First-principles data

## hydroxyl-covered monoclinic HfO2(001) with a bridging OH density of 7.6 × 10¹⁴ cm⁻², surface O atom (bonded to 2 Hf, and to Hf of the adsorbate; 0.1 Å below the adsorbate-free surface's top heavy atom; O-Hf 2.15 to 2.21 Å, O-adsorbate Hf 2.00 Å) beside the adsorbed product of the step O-H* + (O)2Hf(NEtMe)2* → (O)3Hf(NEtMe)* + HNEtMe (earlier: Hf(NEtMe)4 binds at O-H and loses NEtMe as HNEtMe, then the grafted group loses NEtMe as HNEtMe to another O-H), adsorbed at an areal density of 0.95/nm²
r2SCAN ΔSCF on r2SCAN+rVV10 geometries results
remark: its lab check passed, but had no case like this; the product may have lower forms
core-level O 1s binding energy (from the vacuum level of the adsorbate-free surface, calibrated to one measured line): 535.65 eV
core-level O 1s binding-energy shift (relative to the substrate's own line): 0.35 eV
initial-state part of the O 1s shift (relative to the substrate's own line): 0.22 eV
final-state (screening) part of the O 1s shift (relative to the substrate's own line): 0.13 eV